First-principles data

optB88-vdW//rev-vdW-DF2 run on reaction IrH(PF3)4(g) + 9/2 H2O2(g) → Ir(s) + 4 POF3(g) + 5 H2O(g) (remark: this method missed its lab check, putting depositions too far uphill) finished: electronic energy change of the reaction, ΔE = -14.81 eV, Gibbs free energy change at 200 °C for gaseous reactants and products each at 1 bar = -17.05 eV, Gibbs free energy change at 300 °C for gaseous reactants and products each at 1 bar = -17.49 eV, Gibbs free energy change at 400 °C for gaseous reactants and products each at 1 bar = -17.91 eV